We ran r²SCAN on HSE06 geometries on a H–Li defect pair (Hᵢ–Li_{Ga}) in gallium(III) nitride (q = +1, S = 1, approx. Cs point group) and found that its sum of Ga atomic spin populations is -0.06 electrons, its sum of H atomic spin populations is 0.00 electrons, its sum of Li atomic spin populations is 0.05 electrons and its sum of N atomic spin populations is 2.00 electrons.
When Rh on Ga's site in β-Ga2O3 in C2/m (charge +1, spin 1/2, on the Ga site with 6 O at a mean 2.00 Å, about Cs symmetry) is calculated with DD-PBE0 on HSE06 geometries, the sum of Ga atomic spin populations is 0.00 electrons, the sum of O atomic spin populations is 0.28 electrons and the sum of Rh atomic spin populations is 0.71 electrons.
We ran r²SCAN on HSE06 geometries on a Mn dopant on a Ga site (MnGa) in gallium(III) phosphide (net charge 0, S = 2 spin state, roughly trigonal (C_3v)) and found that its sum of Ga atomic spin populations is 0.14 electrons, its sum of Mn atomic spin populations is 4.23 electrons and its sum of P atomic spin populations is -0.37 electrons.
We ran DD-PBE0 on HSE06 geometries on a N–Ga defect pair (NO–GaZn) in zinc(II) oxide (spin-1/2 center with charge +1, near-Cs symmetry) and found that its sum of Ga atomic spin populations is 0.00 electrons, its sum of N atomic spin populations is 0.70 electrons, its sum of O atomic spin populations is 0.20 electrons and its sum of Zn atomic spin populations is 0.10 electrons.
When a Ta–Ga defect pair (TaZr–GaZr) in baddeleyite (zirconium oxide) (defect charge -1, electron spin 1/2, point symmetry ~C1) is calculated with PBEsol on HSE06 geometries, the sum of Ga atomic spin populations is 0.00 electrons, the sum of O atomic spin populations is 0.28 electrons, the sum of Ta atomic spin populations is 0.45 electrons and the sum of Zr atomic spin populations is 0.27 electrons.
We ran HSE06 on Ga on Si's site next to interstitial Li in alpha-quartz SiO2 in P3221 (charge +1, spin 1/2, about C1 symmetry) (remark: HSE06, which gave the structure, may spread the hole too far) and found that its sum of Ga atomic spin populations is -0.01 electrons, its sum of Li atomic spin populations is 0.00 electrons, its sum of O atomic spin populations is 1.02 electrons and its sum of Si atomic spin populations is -0.02 electrons.
When a vacancy–Ga defect pair (VO–GaHf) in hafnium zirconate in Pc, No. 7 (polar orthorhombic phase, alternating Hf/Zr (001) layers, charge state +2, S = 1/2, O site coordinated by 2 Hf and 1 Zr (average distance 2.11 Å), approximately C1 symmetry) is calculated with r²SCAN on HSE06 geometries, the sum of Ga atomic spin populations is -0.01 electrons, the sum of Hf atomic spin populations is -0.01 electrons, the sum of O atomic spin populations is 1.04 electrons and the sum of Zr atomic spin populations is -0.02 electrons.
When a Ti–Ga defect pair (TiMg–GaMg) in magnesia (charge state 0, total spin 1/2, approximate point group C2v) is calculated with PBEsol on HSE06 geometries (remark: this charge is never the stable one), the sum of Ga atomic spin populations is -0.02 electrons, the sum of Mg atomic spin populations is 0.03 electrons, the sum of O atomic spin populations is 0.09 electrons and the sum of Ti atomic spin populations is 0.89 electrons.